Within r2SCAN, an O atom (bonded to 3 In and 1 Ga; 2.75 Å from the defect) at an O vacancy (charge +2; the missing O was bonded to 3 Ga; nearest metals Ga at 1.6 Å, Ga at 2.1 Å, Ga at 2.7 Å, Ga at 2.7 Å and In at 3.2 Å) in non-crystalline InGaZnO4 formed by cooling at 3 kelvin per picosecond (remark: such values missed their lab check; a learned potential made the glass; includes a lasting rearrangement of the glass) is found to have a ¹⁷O QCC (C_Q) of 2.91 MHz and a quadrupolar asymmetry of 0.21.

Within LAK on r2SCAN geometries, an O atom (bonded to 1 In and 3 Zn; 2.57 Å from the defect) at an O vacancy (charge +2; the missing O was bonded to 4 Zn; nearest metals Zn at 1.7 Å, Zn at 2.4 Å, Zn at 2.7 Å, Zn at 2.9 Å and In at 3.1 Å) in amorphous InZnO_x (In/Zn = 1/5) (remark: such values missed their lab check; a learned potential made the glass; includes a lasting rearrangement of the glass; the sign means little, as η is near 1) is found to have a ¹⁷O QCC (C_Q) of -1.90 MHz.

Within LAK on r2SCAN geometries, an O atom (bonded to 1 In and 3 Zn; 3.82 Å from the defect) at interstitial H (charge -1; as a hydroxyl; nearest metals Zn at 2.4 Å, Zn at 2.4 Å, Zn at 2.7 Å, Zn at 2.8 Å and Zn at 2.9 Å) in amorphous InZnO_x (In/Zn = 1/3) (remark: such values missed their lab check; a learned potential made the glass; it may ionize in a larger cell; metals trap two of the electrons, and in HSE06 such forms are almost never as stable as charge +1; includes a lasting rearrangement of the glass) is found to have a ¹⁷O QCC (C_Q) of 2.50 MHz.

An O atom (bonded to 3 In and 2 Zn; 3.63 Å from the defect) at interstitial H (charge +1; as a hydroxyl; nearest metals Ga at 2.3 Å, Zn at 2.5 Å, Ga at 2.7 Å, In at 2.7 Å and Ga at 3.0 Å) in a-In–Ga–Zn–O with cation ratio In:Ga:Zn = 3:2:1 was studied in LAK on r2SCAN geometries (remark: such values missed their lab check; a learned potential made the glass), where its ¹⁷O QCC (C_Q) equals 1.22 MHz.

An O atom (bonded to 2 In and 1 Ga; 3.54 Å from the defect) at an O vacancy holding two H (charge +2; as one H on metal and a hydroxyl; the missing O was bonded to 3 In and 1 Ga; nearest metals In at 2.0 Å, In at 2.2 Å, Ga at 2.4 Å, In at 2.8 Å and In at 3.8 Å) in amorphous InGaO_x (In/Ga = 1/1) was studied in r2SCAN (remark: such values missed their lab check; a learned potential made the glass; the sign means little, as η is near 1), where its ¹⁷O QCC (C_Q) equals 4.14 MHz and its quadrupolar asymmetry equals 0.98.

An O atom (bonded to 4 In; 3.15 Å from the defect) at an O vacancy holding one H (charge -1; as H on metal; the missing O was bonded to 3 In; nearest metals In at 1.8 Å, In at 2.1 Å, In at 2.7 Å, In at 3.5 Å and In at 3.6 Å) in amorphous InZnO_x (In/Zn = 2/1) was studied in HSE06 on r2SCAN geometries (remark: such values missed their lab check; a learned potential made the glass; it may ionize in a larger cell; metals trap two of the electrons, and in HSE06 such forms are almost never as stable as charge +1), where its ¹⁷O QCC (C_Q) equals 3.53 MHz.

Within LAK on r2SCAN geometries, an O atom (bonded to 1 Ga and 2 Zn; 2.82 Å from the defect) at an O vacancy holding one H (charge -1; as H on metal; the missing O was bonded to 1 Ga and 2 Zn; nearest metals Zn at 1.6 Å, Ga at 1.7 Å, Zn at 2.1 Å, Zn at 3.2 Å and Ga at 3.3 Å) in amorphous In-Ga-Zn oxide (In:Ga:Zn = 1:1:2) (remark: such values missed their lab check; a learned potential made the glass; it may ionize in a larger cell; metals trap two of the electrons, and in HSE06 such forms are almost never as stable as charge +1) is found to have a ¹⁷O QCC (C_Q) of -2.42 MHz.

An O atom (bonded to 3 Ga; 3.56 Å from the defect) at interstitial H (charge -1; as a hydroxyl; nearest metals Ga at 2.5 Å, Ga at 2.5 Å, Ga at 2.8 Å, Ga at 2.9 Å and Ga at 3.1 Å) in amorphous Ga2O3 was studied in r2SCAN (remark: such values missed their lab check; a learned potential made the glass; metals trap two of the electrons), where its ¹⁷O QCC (C_Q) equals 6.02 MHz and its quadrupolar asymmetry equals 0.38.